YMoN₃ [Pna2₁], V_N⁰, N-rich chemical potentials by DFT-r2SCAN => formation enthalpy 1.68 eV
ScMnPt₂ [I4/mmm] by DFT-r2SCAN => largest local moment 4.20 μ_B, net magnetization 0.82 T, absolute DOS spin polarization at EF 10 %, energy of the lowest non-ferromagnetic order relative to the ferromagnetic state 24 meV per magnetic atom
Ba8PbSn7O16 [P1] by r²SCANh => theoretical fundamental gap including spin–orbit effects 2.33 eV, mass per unit volume 6.28 g/cc, energy relative to the most stable decomposition products 117 meV atom⁻¹
6H-SrMnO3 [P63/mmc] by r²SCAN+U => mass per unit volume 5.56 g/cc, energy relative to the most stable decomposition products 7 meV atom⁻¹
CaAgBi [P63/mmc] by DFT-r2SCAN => bulk modulus K 44 GPa
CdZnSe2 [P-4m2] by r²SCAN+rVV10 => elongation of the crystal's equilibrium form 1, flatness of the equilibrium crystal habit 1.02, proportion of the equilibrium particle surface occupied by the dominant facet type 67 %, weighted surface energy γ̄ (Wulff shape) 0.50 J/m2, energy of formation for a particle 5 nanometres in size -0.659 eV atom⁻¹, equilibrium crystal shape (ECS) sphericity Ψ 0.909
CrMo₇Br₁₆Cl₈ [Cm] by r²SCAN+U+rVV10 => elastic shear modulus 6 GPa, Young's modulus 16 GPa
(101) CaNb₂O₆ surface [Pmma] by DFT-r2SCAN (remark: about 0.9 eV less on a face of like energy) => electron affinity (semilocal DFT) 3.93 eV, IE (semilocal DFT) 6.64 eV